We ran r2SCAN molecular dynamics on the recoil ejection of Cl from the surface of p(2×2)-reconstructed Si(100) slab (initially adsorbate-free, tilted dimers) with HCl added at an areal density of 5.1 nm⁻² (topmost Cl, bonded to 1 surface Si atom, initial velocity along the outward normal, 1.18 nm² supercell, T = 0 K) (remark: this method missed its lab check on differences between elements' cohesive energies; the fragment may still share charge with the slab where its flight was stopped) and found that its threshold recoil energy is 5.10 eV and its ratio of threshold recoil energy to frozen-atom removal energy is 1.22.